As on Ga's site with added H near the interface of Al2O3 on cation-terminated In0.5Ga0.5As(001), In₀.₅Ga₀.₅As side, 0.6 Å from interface 1, i.e. the upper (001) face of In₀.₅Ga₀.₅As with cation termination meeting Al₂O₃ / HISS (remark: one site in one model; shallow levels aren't counted; the passivant doesn't stay bonded at the defect; includes a wider rearrangement of the stack) / stable charge with the Fermi level at the VBM of In0.5Ga0.5As 3 e / stable charge with the Fermi level at the CBM of In0.5Ga0.5As 1 e